DFT results

r2SCAN+rVV10//rev-vdW-DF2 predicts that the reaction Zn(C2H5)2* + IrCl(CO)3* → Zn(C2H5)2Cl* + Ir(CO)3* on Ir(111) (remark: the same calculation in rev-vdW-DF2 missed its lab check; a reactant or product has no intact minimum; further bonds break past the saddle) has an energy barrier measured from the isolated adsorbed reactants of 0.05 eV.
r2SCAN+rVV10//rev-vdW-DF2 gives the reaction Ru(hfac)* + O* → Ru(CF3C(O)CC(CF3)O)* + OH* on Ru(0001) (hfac: hexafluoroacetylacetonate) (remark: the same calculation in rev-vdW-DF2 missed its lab check; the barrier may be far too high, as the path may not begin at the reactant's lowest pose) an energy barrier measured from the isolated adsorbed reactants of 1.73 eV.